First-principles data

CaSnF6 (P312), at 8 GPa; PET-OMat-S (machine-learned potential); average volume per atom 14 Å³ per atom